DFT results

* unsupported (110) nanosheet of 4 cation layers taken from the Pbcn polymorph of TiO2 (isostructural with α-PbO2), Miller indices referred to a 4.5 × 5.5 × 4.9 Å cell, 2 HF adsorbed per 35 Å² surface cell on each side: PBEsol on r²SCAN+rVV10 geometries (remark: not checked against measurements; these methods wrongly put other TiO2 phases below rutile) relative energy (bulk P42/mnm rutile plus free HF at 0 K taken as zero) -157.1 meV per cation, total energy of the uncleaved crystal relative to that of bulk rutile (space group P42/mnm) -23.0 meV per cation